## amorphous indium gallium zinc oxide with an atomic ratio of In:Ga:Zn = 1:2:1, Ga atom (bonded to 5 O; 3.86 Å from the defect) at an O vacancy with two H 2.2 and 4.7 Å away (charge +2; as one H on metal and a hydroxyl; the missing O was bonded to 2 In, 1 Ga and 1 Zn; the metals nearest to the vacant site are Zn at 2.0 Å, Ga at 2.1 Å, In at 2.5 Å, In at 2.9 Å and Ga at 3.2 Å)
LAK on r2SCAN geometries results
remark: such values missed their lab check; a learned potential made the glass
⁷¹Ga C_Q: -12.3 MHz

## the aqueous conversion of [Y(C6H6O7)(H2O)5]⁺ (square antiprismatic, singlet, ligand bound by 1 alcohol OH and 2 carboxyl O, protonated at carboxyl O and coordinated alcohol O) to [Y(C6H6O7)(H2O)4]⁺ (capped trigonal prismatic, singlet, ligand bound by 1 alcohol OH and 2 carboxyl O, protonated at carboxyl O and coordinated alcohol O), balanced by liquid water; ligand, in any protonation state: citrate
PBE0-D3(BJ)/SMD//B3LYP-D4 with no outer waters results
remark: not checked against measurements
change in standard Gibbs free energy at 25 °C: 6.4 kJ mol⁻¹

## cubic boron monoarsenide (No. 216), He_{i} diffusion, path: the lowest for long-range travel, charge 0
HSE06 hybrid DFT results
remark: not checked against measurements
E_mig: 1.27 eV
pressure derivative of the migration barrier, dE_m/dP: 2.2 Å3
strain derivative of the migration barrier for biaxial strain in the (001) plane (tensile positive): -30 meV/%
minimum strain derivative of the migration barrier over orientations, uniaxial stress along [110] (tensile strain positive): -48 meV/%
max. dE_m/dε over orientations (uniaxial stress ∥ [110], tensile ε > 0): 19 meV/%

## [Ce(C6H5O7)(OH)(H2O)4]⁰(aq), square antiprismatic, singlet, ligand bound by 1 alcohol O and 2 carboxyl O, protonated at carboxyl O; ligand, in any protonation state: citrate
B3LYP-D4/C-PCM with no outer waters results
length of the O–H bond to the most positive H atom: 0.971 angstrom
zero-point energy: 586.5 kJ mol⁻¹
CN(Ce): 8

## intermetallic Al2Y (No. 227), interstitial oxygen atom adjacent to an yttrium vacancy defect
DFT (PBEsol) results
remark: not checked against measurements
ΔE_f relative to the most stable O site (Al-rich limit set by E_f = 0 for a native defect): 0.49 eV
ΔE_f relative to the most stable O site (Y-rich limit set by E_f = 0 for a native defect): 2.88 eV
defect formation energy relative to the lowest-energy O site, with chemical potentials halfway between their extremes: 1.68 eV

## bare anatase TiO2(101), top Ti atom (originally bonded to 5 O) carrying 2 acnac (the surface has 2 H on its O atoms; acnac = 4-iminopent-2-en-2-olate), 1.55 nm² cell
r2SCAN+rVV10 results
remark: a state may be metastable; crowded by its periodic images
Bader charge of the Ti atom: 2.27 e
Q_Bader(ligands, total): -1.00 e
outward relaxation of the Ti atom: 2.69 angstrom
shortest Ti–surface bond length: 1.71 angstrom
number of bonds still linking the Ti atom to the surface: 1

## bare Ru(10-10) following iodine adsorption, 1.1 × 10¹⁴ cm⁻² I added, removal of one surface atom as Ru(g), 0.92 nm² cell
rev-vdW-DF2//r2SCAN+rVV10 results
remark: not checked against measurements; an upper bound; its electronic state is in doubt; r2SCAN+rVV10's magnetism here may be an artefact
lowest-energy removal cost among the sites examined, any ligands taken off the surface: 8.24 eV

## OH adsorbed on Si-terminated IrSi(011) (axes b < a < c) precovered with 15.3 Si per nm², 1.57 nm² cell
rev-vdW-DF2 results
remark: this method missed its lab check on clean surfaces; the layer is metastable
E_f (vs. H2O(g), H2(g)): -1.41 eV
adsorption energy relative to that on the clean surface (positive = destabilized): -0.16 eV

## the reaction Si2Cl6* → SiCl2SiCl3* + Cl* on Ni-terminated δ-Ni2Si(100) (axes b < a < c) precovered with 3.8 CO per nm², 1.05 nm² cell
optB88-vdW//rev-vdW-DF2 results
remark: the same calculation in rev-vdW-DF2 missed its lab check on clean surfaces' barriers; the layer rearranges into a higher form than its reference, and a lower one may exist; any barrier to entering the layer is left out; DFT didn't follow the whole path
apparent activation barrier, referenced to the gas-phase reactant: -0.44 eV

## SrRuO3/t-PbTiO3 (P4mm)/SrRuO3 (001) junction with SrO-terminated electrodes at zero bias (short circuit), 17 cation planes thick, ending in TiO2, cubic perovskite SrRuO3 strained to fit the film, abrupt single-domain model, with Nb in place of all the outermost cations at its top interface, polarized away from the top interface, planes counted from the interface that the polarization points away from
r2SCAN+rVV10 results
remark: not checked against measurements
plane-resolved DOS at E = E_F in cation plane no. 1: 0.14 per eV per cation
plane-resolved DOS at E = E_F in cation plane no. 2: 0.00098 per eV per cation
plane-resolved DOS at E = E_F in cation plane no. 3: 0.00058 per eV per cation
plane-resolved DOS at E = E_F in cation plane no. 4: 6.7e-05 per eV per cation
plane-resolved DOS at E = E_F in cation plane no. 5: 0.0027 per eV per cation
plane-resolved DOS at E = E_F in cation plane no. 6: 0.00021 per eV per cation

## amorphous InGaO_x (In/Ga = 1/2), O atom (bonded to 2 In and 2 Ga; 3.19 Å from the defect) at an O vacancy (charge 0; the missing O was bonded to 2 In and 1 Ga; nearest metals In at 1.6 Å, Ga at 1.8 Å, In at 2.7 Å, Ga at 3.0 Å and Ga at 3.3 Å)
r2SCAN meta-GGA results
remark: not checked against measurements; a learned potential made the glass; with the core hole its sign may differ
O 1s XPS binding energy shift (initial-state approximation) referenced to the mean of all O sites in the defect-free film: -0.12 eV
initial-state chemical shift of the O 1s XPS binding energy from the same atom's defect-free value: -0.08 eV

## a 3-atom Bi cluster on monolayer WS2, lowest form found, unreacted with the surface
rev-vdW-DF2 results
remark: the same calculation in r2SCAN+rVV10 missed its lab check
E_b = [n E_adatom/slab − E_cluster/slab − (n − 1) E_slab]/n: 1.64 eV
single-atom removal energy, referenced to an isolated adatom on the surface: 2.24 eV
per-atom atomization energy of the supported cluster, to free atoms and the bare surface: 1.97 eV

## indium monophosphide, indium-on-phosphorus antisite, charge 0, spin 1, about C3v symmetry, nucleus: In with 3 P at 2.53 to 2.56 Å and 1 In at 2.79 Å, 2.79 Å from the atom with the most spin, mean of 3 alike
DD-PBE0 on HSE06 geometries results
remark: the isotropic part lacks core polarization
¹¹⁵In isotropic hyperfine constant: 277 MHz
anisotropic ¹¹⁵In hyperfine interaction constant b (A∥ = a + 2b): 44.7 MHz

## clean (10-10) facet of GaN, etch step ClF3(g) → ClF (on 1 N) + 2 F (each on 1 Ga) (ClF3 breaking its Cl-F bond), 0.99 nm² cell
r2SCAN+rVV10 results
E_HOMO (slab, before reaction, vs. vacuum): -5.88 eV
vacuum-aligned LUMO level of the starting slab: -3.96 eV

## the reaction Al(CH3)2Cl* → Al(CH3)Cl* + CH3* on Al-terminated RuAl(100) precovered with 2.5 acac per nm², 1.61 nm² cell, acac: acetylacetonate
r2SCAN+rVV10//rev-vdW-DF2 results
remark: the same calculation in rev-vdW-DF2 missed its lab check on clean surfaces' barriers; the saddle has no imaginary mode on a rigid slab; it binds differently on the clean surface; the clean surface's cell may differ in width
ΔE_TS relative to the clean surface (gas-phase reference for both): -0.24 eV

## alpha-aluminum(III) oxide (No. 167), osmium-for-aluminum substitution, in its lowest form at each charge
r2SCAN meta-GGA results
remark: the supercell may bias an open shell's anisotropy; not checked against measurements
formation energy sensitivity to equibiaxial tensile strain in the (001) plane for the defect with charge 0, ∂E_form/∂ε: -198 meV/%
formation energy change per unit tensile strain under [100] uniaxial stress, defect charge 0: -70 meV/%